First-principles data

Si on N's site next to interstitial O in β-Si3N4 (P63/m) (charge 0, spin 1/2, on the N site with 3 Si at a mean 1.74 Å, about C1 symmetry, nucleus: Si with 3 N at 1.75 to 1.78 Å and 1 Si at 2.27 Å, 2.27 Å from the atom with the most spin) was studied in DD-PBE0 on HSE06 geometries (remark: this charge is never the stable one), where its ∫(ρ↑ − ρ↓) dV over the atom's Voronoi cell equals 0.006 electrons.
Within r2SCAN on HSE06 geometries, a complex of the Si vacancy and F in an interstitial position ($\mathrm{V_{Si}}$–$\mathrm{F_{i}}$) in 4H-silicon carbide (4H polytype, charge -2, spin 1/2, on the quasi-cubic site of Si, about Cs symmetry, nucleus: C with 3 Si at 1.77 Å, 3.55 Å from the atom with the most spin, mean of 2 alike) is found to have a ∫(ρ↑ − ρ↓) dV over the atom's Voronoi cell of 0.065 electrons.